Calculated properties

tetragonal Cs2Na2PBr (P4mm) by DFT-PBE → C33 16.57 GPa, C44 4.33 GPa, Poisson's ratio (Hill) 0.279, longitudinal acoustic velocity (polycrystalline average) 2.561 km/s, polycrystalline shear wave velocity 1.417 km/s, Debye temperature from elastic constants 141.4 K
rhombohedral PbSi5N8 (R-3m) by GFN1-xTB (tight binding) → C33 422.7 GPa, C44 153.5 GPa, Poisson's ratio (Hill) 0.200, longitudinal acoustic velocity (polycrystalline average) 8.659 km/s, polycrystalline shear wave velocity 5.301 km/s, Debye temperature from elastic constants 815.6 K
WMoS4 (P-6m2) by PBE+D3(BJ) → C33 66.27 GPa, C44 21.50 GPa
trigonal Cd3S2Se (P-3m1) by DFT-r2SCAN → C33 124.7 GPa, C44 38.03 GPa, Poisson's ratio (Hill) 0.296, longitudinal acoustic velocity (polycrystalline average) 4.495 km/s, polycrystalline shear wave velocity 2.419 km/s, Debye temperature from elastic constants 290.7 K